Simulation summary

HF(a) → F(a) + H(a) dissociation step on the Ru(0001) facet by harmonic transition-state theory on RPBE//rev-vdW-DF2 → 200 °C forward rate constant, log10(k/s⁻¹) 8.4, 300 °C forward rate constant, log10(k/s⁻¹) 9.0, 400 °C forward rate constant, log10(k/s⁻¹) 9.4, 300 °C reverse rate constant per site at unit coverages, log10(k/s⁻¹) 4.7, base-10 logarithm of the reactive sticking coefficient at 300 °C -5.5
Mo((CH3)3CN)Cl2 adsorbed on a (110)-oriented molybdenum substrate by optB88-vdW//rev-vdW-DF2 (remark: the same calculation in rev-vdW-DF2 missed its lab check; a bond is so stretched that an adsorbate may be little more than its pieces; some starts fell apart, so it may be short-lived) → energy of formation from Mo(s), CH4(g), NH3(g), HCl(g) and H2(g) -1.58 eV
breaking of the Si-Ge bond in a cluster model of SiGe, Si(GeH3)F2-GeH3, on reaction with HF2⁻ in the aqueous phase, 3 further explicit waters, etchant at 1 mol/L, an alternative to the lowest path found, associative path by ωB97M-V/SMD//B3LYP-D4 (remark: this method missed its lab check; ωB97M-V's barriers for Ge and SiGe are far above those from measured etch rates) → largest free energy barrier at 25 °C measured from the reactants or any preceding minimum 36.0 kJ mol⁻¹
vitreous HfO2, reaction Hf-O + NH3 → Hf-NH2 + H-O of one molecule with one Hf-O bond, at one 1.92 Å bond picked for a low transition state and for a low product, with the attacked Hf bonded to 7 O, and the leaving O to 2 Hf at an angle of 113° to the bond by r2SCAN on r2SCAN+rVV10 geometries (remark: not checked against measurements; a learned potential made the glass; other bonds change too; the search is unsure in glasses with a metal) → ΔE(free molecule + empty glass → pre-reaction complex) -0.33 eV
two-atom system of uncharged Y and Zr in free space, lowest electronic state found by scalar-relativistic r2SCAN → energy gap between the two lowest electronic configurations found at 1.1 Å 0.16 eV, energy gap between the two lowest electronic configurations found at 1.2 Å 0.47 eV, energy gap between the two lowest electronic configurations found at 1.3 Å 0.33 eV, energy gap between the two lowest electronic configurations found at 1.4 Å 0.10 eV, energy gap between the two lowest electronic configurations found at 1.5 Å 0.33 eV, energy gap between the two lowest electronic configurations found at 1.6 Å 0.03 eV
gaseous Hf(NH2)(NMe2), name: amido(dimethylamido)hafnium by ωB97X-D3(BJ) → q_Hirshfeld(Hf) 0.33 e, Hirshfeld charge on the NH2 ligand -0.19 e, Hirshfeld charge on the NMe2 ligand -0.14 e
bare Al(111) surface, surface Al atom (bonded to 6 Al, and to C of the adsorbate; 0.6 Å above the adsorbate-free surface's top heavy atom) beside reacted InMe3 (split into C2H6In (on Al) and CH3 (on Al)), coverage 0.91 per nm² by r2SCAN+rVV10 (remark: other products may be lower) → d_min(Al–Al) 2.87 Å, d_max(Al–Al) 2.90 Å, substrate–adsorbate bond distance d(Al–C) 2.01 Å
gas-phase reaction Ir(acac)(cod) + H2 → IrH(cod) + Hacac, acac: acetylacetonato, cod: 1,5-cyclooctadiene by ωB97M-V → magnitude of the imaginary frequency at the transition state 599 cm^-1, breaking H-H bond length in the transition state 0.927 Å, transition-state Ir-O bond length (bond being broken) 3.051 Å, d(O-H) of the forming bond in the transition state 1.424 Å, d(Ir-H) of the forming bond in the transition state 1.717 Å
the reaction dmap* → CH3N(CH3)CH2C(CH3)O* + H* on Al-terminated θ-CuAl2(001), dmap: 1-dimethylamino-2-propoxide by optB88-vdW//rev-vdW-DF2 (remark: the same calculation in rev-vdW-DF2 missed its lab check; the saddle has no imaginary mode on a rigid slab) → activation energy from the adsorbed reactant 1.78 eV
MoP [P-6m2], free-standing 0.8 nm thick (0001) film, 5 atomic layers, both faces Mo-terminated, with 5.5 N atoms/nm² adsorbed in an ordered layer on the top face by PBEsol on rescaled r2SCAN geometries (remark: not checked against measurements) → adsorption energy per N atom relative to ½ N2 (negative = bound, no ZPE) -2.30 eV
amorphous In-Ga-Zn oxide (In:Ga:Zn = 2:1:2), O atom (bonded to 1 Ga and 3 Zn; 3.88 Å from the defect) at interstitial H (charge -1; as a hydroxyl; nearest metals Ga at 2.4 Å, Zn at 2.4 Å, Zn at 2.6 Å, Zn at 2.7 Å and Zn at 2.9 Å) by LAK on r2SCAN geometries (remark: such values missed their lab check; a learned potential made the glass; metals trap two of the electrons, and in HSE06 such forms are almost never as stable as charge +1; includes a lasting rearrangement of the glass) → ¹⁷O quadrupolar coupling constant C_Q 1.41 MHz
the gas-phase silylation BBr3 + SiH4 → BBr2SiH3 + HBr by transition-state theory with Eckart tunneling on ωB97M-V//ωB97X-D3(BJ) (remark: not checked against measurements) → log10 rate constant (cm3 molecule-1 s-1, 100 °C, high-P limit) -34.8, log10 rate constant (cm3 molecule-1 s-1, 200 °C, high-P limit) -30.1, log10 rate constant (cm3 molecule-1 s-1, 300 °C, high-P limit) -27.0, log10 rate constant (cm3 molecule-1 s-1, 400 °C, high-P limit) -24.8
isolated neutral Au–Au diatomic system, lowest electronic state found, relative to the separate atoms by scalar-relativistic CCSD(T) (remark: not checked against measurements) → interatomic potential at 0.45 Å 8158.7 eV, interatomic potential at 0.9 Å 580.9 eV, interatomic potential at 1 Å 362.6 eV, interatomic potential at 1.1 Å 233.0 eV, interatomic potential at 1.2 Å 151.0 eV, interatomic potential at 1.3 Å 98.41 eV
amorphous TiO2 surface with an OH density of 4.1 nm⁻², reaction O-H* + Ru(dmbd)(CO)3 → O-Ru(CO)3(dmbd·H)* (Ru(dmbd)(CO)3 = tricarbonyl(2,3-dimethylbutadiene)ruthenium), 1.46 nm² cell by rev-vdW-DF2//r2SCAN+rVV10 (remark: not checked against measurements; one patch of a glass that a learned potential made) → final-state energy with products adsorbed, relative to reactants at infinite separation -0.48 eV
ZrN [Fm-3m], free-standing 0.66 nm thick (111) film, 5 atomic layers, both faces Zr-terminated by PBEsol on rescaled r2SCAN geometries (remark: this method missed its lab check on elements' work functions) → Φ 4.34 eV
regular O atom near the interface of an amorphous Al2O3 film on a bixbyite In2O3(001) surface, 1.9 Å into the amorphous Al2O3 from interface 1, total charge +1, reaction: O-H → H on another O, sought towards the channel's middle by HSE06 hybrid DFT (remark: one path at one site in one model; the products have a lower arrangement; not checked against measurements) → back-reaction barrier, E_b,rev 0.47 eV
dissociative ionization of gaseous LiBr by electron impact to give Li + Br⁺ + 2 e⁻ by ωB97M-V//ωB97X-D3(BJ) (remark: not checked against measurements) → 0 K thermochemical threshold energy 15.89 eV
bond scission of adsorbed SiH2Cl that gives SiH2* and Cl* on tungsten (110) by harmonic transition-state theory on RPBE//rev-vdW-DF2 → 200 °C forward rate constant, log10(k/s⁻¹) 7.5, 300 °C forward rate constant, log10(k/s⁻¹) 8.4, 400 °C forward rate constant, log10(k/s⁻¹) 9.1, 300 °C reverse rate constant per site at unit coverages, log10(k/s⁻¹) 3.4
gaseous SiHBrI, name: bromoiodosilyl radical by ωB97M-V without VV10//ωB97X-D3(BJ) (remark: not checked against measurements) → static isotropic electronic polarizability α_iso 13.1 Å^3
amorphous In-Ga oxide (In:Ga = 1:5), In atom (bonded to 5 O; 3.95 Å from the defect) at an O vacancy holding one H (charge -1; as H on metal; the missing O was bonded to 3 Ga; nearest metals Ga at 2.1 Å, Ga at 2.2 Å, Ga at 2.3 Å, Ga at 3.1 Å and Ga at 3.7 Å) by LAK on r2SCAN geometries (remark: such values missed their lab check, which had only other elements; a learned potential made the glass; metals trap two of the electrons, and in HSE06 such forms are almost never as stable as charge +1; includes a lasting rearrangement of the glass) → quadrupole coupling constant C_Q of ¹¹⁵In -192 MHz
the gas-phase reaction WF6 + cyclo[NHSiH2NHSiH2] → W(NHSiH2NHSiH2F)F5, second reactant: a molecular model of a silazane ring of two Si; surface modeled: silicon nitride by transition-state theory with Eckart tunneling on r2SCAN-D4//ωB97X-D3(BJ) (remark: not checked against measurements; a structure keeps a stray imaginary mode; overstated, as the saddle lies below the reactants) → log10 rate constant (cm3 molecule-1 s-1, 100 °C, high-P limit) -15.5, log10 rate constant (cm3 molecule-1 s-1, 200 °C, high-P limit) -15.4, log10 rate constant (cm3 molecule-1 s-1, 300 °C, high-P limit) -15.4, log10 rate constant (cm3 molecule-1 s-1, 400 °C, high-P limit) -15.4
gaseous CH2CHC(O)CHCHCCH, 10 Pa in 100 Pa of N2 by unimolecular rate theory on ωB97M-V//PBE0-D3(BJ) (remark: this method missed its lab check on main-group rates; faster routes may be missing) → log10(k_max / s⁻¹) for total one-step unimolecular decomposition at 100 °C, with k_max an upper bound -30.4, log10(k_max / s⁻¹) for total one-step unimolecular decomposition at 200 °C, with k_max an upper bound -19.7, log10(k_max / s⁻¹) for total one-step unimolecular decomposition at 300 °C, with k_max an upper bound -12.7, log10(k_max / s⁻¹) for total one-step unimolecular decomposition at 400 °C, with k_max an upper bound -7.8, lower-limit temperature for total one-step unimolecular decomposition at 0.01 s⁻¹ 575 °C
silicon-rich hydrogenated amorphous silicon nitride (SiN:H) with 13% H (modelled as Si52N56H16), reaction Si-Si + H2O → Si-OH + H-Si of one molecule with one Si-Si bond, at one 2.5 Å bond picked as typical, with the attacked Si bonded to 3 N and 1 Si, and the leaving Si to 3 N and 1 Si at angles of 81°, 109° and 133° to the bond by r2SCAN on r2SCAN+rVV10 geometries (remark: not checked against measurements; the glass is a bond-switching model) → ΔE(free molecule + empty glass → pre-reaction complex) -0.52 eV
the reaction MoO2Br2(g) + 5 SiH2I2(g) → MoSi2(s) + SiBr2(g) + 2 SiO(g) + 5 H2(g) + 5 I2(g) by ωB97M-V with measured sublimation enthalpies and rev-vdW-DF2's formation energy of the solid (remark: this method missed its lab check) → enthalpy of reaction at 298 K 6.94 eV